Computed values

Calculations on Fe₂OF₃ (Cmcm) with r2SCAN+U yield an oxygen electric field gradient (V_zz) of -4.82 ×10²¹ V/m², an EFG asymmetry (O) of 0.10, a size of the O NMR quadrupolar coupling C_Q of 2.98 MHz and a highest-frequency O NQR line of 0.893 MHz.
With r2SCAN+rVV10, we obtain for La2YMgO (P4/mmm) a lanthanum electric field gradient (V_zz) of -8.09 ×10²¹ V/m², an EFG asymmetry (La) of 0.40, a size of the La NMR quadrupolar coupling C_Q of 40.3 MHz, a highest-frequency La NQR line of 8.50 MHz, an yttrium electric field gradient (V_zz) of -10.8 ×10²¹ V/m² and an EFG asymmetry (Y) of 0.00.
Calculations on Zr₃Co₈Zn (R3m) with DFT (r2SCAN) yield a zinc electric field gradient (V_zz) of -0.26 ×10²¹ V/m², an EFG asymmetry (Zn) of 0.00, a size of the Zn NMR quadrupolar coupling C_Q of 0.776 MHz and a highest-frequency Zn NQR line of 0.233 MHz.
With DFT (r2SCAN), we obtain for RbRhUS₃ (Cmcm) a rubidium electric field gradient (V_zz) of 4.37 ×10²¹ V/m², an EFG asymmetry (Rb) of 0.30, a size of the Rb NMR quadrupolar coupling C_Q of 14.1 MHz, a highest-frequency Rb NQR line of 7.15 MHz, a rhodium electric field gradient (V_zz) of -11.5 ×10²¹ V/m² and an EFG asymmetry (Rh) of 0.94.
Calculations on Tl₂CoF₄ (C2/m) with r2SCAN+U yield a thallium electric field gradient (V_zz) of -2.70 ×10²¹ V/m², an EFG asymmetry (Tl) of 0.27, a cobalt electric field gradient (V_zz) of 9.58 ×10²¹ V/m², an EFG asymmetry (Co) of 0.16, a size of the Co NMR quadrupolar coupling C_Q of 97.3 MHz and a highest-frequency Co NQR line of 20.8 MHz.
With DFT (r2SCAN), we obtain for Cs₂K₃NpO₆ (C2/m) a cesium electric field gradient (V_zz) of 18.5 ×10²¹ V/m², an EFG asymmetry (Cs) of 0.29, a size of the Cs NMR quadrupolar coupling C_Q of 1.53 MHz, a highest-frequency Cs NQR line of 0.326 MHz, a neptunium electric field gradient (V_zz) of -7.05 ×10²¹ V/m² and an EFG asymmetry (Np) of 0.32.
Calculations on La₂ScSi₂ (P4/mbm) with DFT (r2SCAN) yield a lanthanum electric field gradient (V_zz) of 9.95 ×10²¹ V/m², an EFG asymmetry (La) of 0.06, a size of the La NMR quadrupolar coupling C_Q of 49.6 MHz, a highest-frequency La NQR line of 10.6 MHz, a scandium electric field gradient (V_zz) of 3.41 ×10²¹ V/m² and an EFG asymmetry (Sc) of 0.00.
Calculations on MgV₃O₆ (P1) with r2SCAN+U yield a magnesium electric field gradient (V_zz) of 3.02 ×10²¹ V/m², an EFG asymmetry (Mg) of 0.67, a size of the Mg NMR quadrupolar coupling C_Q of 14.5 MHz and a highest-frequency Mg NQR line of 4.06 MHz.
Calculations on ordered ScIn₀.₅Al₂.₅ (Amm2) with DFT (r2SCAN) yield an indium electric field gradient (V_zz) of -3.56 ×10²¹ V/m², an EFG asymmetry (In) of 0.04, a size of the In NMR quadrupolar coupling C_Q of 66.5 MHz and a highest-frequency In NQR line of 11.1 MHz.
With r2SCAN+rVV10, we obtain for RbLi2CuSe2 (I4/mmm) a selenium electric field gradient (V_zz) of 9.16 ×10²¹ V/m² and an EFG asymmetry (Se) of 0.00.
Calculations on MoNi₆Ga (P4/mmm) with DFT (r2SCAN) yield a molybdenum electric field gradient (V_zz) of 4.10 ×10²¹ V/m², an EFG asymmetry (Mo) of 0.00, a size of the Mo NMR quadrupolar coupling C_Q of 2.18 MHz, a highest-frequency Mo NQR line of 0.654 MHz, a gallium electric field gradient (V_zz) of 0.48 ×10²¹ V/m² and an EFG asymmetry (Ga) of 0.00.
Calculations on Sc₂TiPt₉ (P4/mmm) with DFT (r2SCAN) yield a scandium electric field gradient (V_zz) of 0.20 ×10²¹ V/m², an EFG asymmetry (Sc) of 0.00, a size of the Sc NMR quadrupolar coupling C_Q of 1.04 MHz, a highest-frequency Sc NQR line of 0.222 MHz, a titanium electric field gradient (V_zz) of -0.50 ×10²¹ V/m² and an EFG asymmetry (Ti) of 0.00.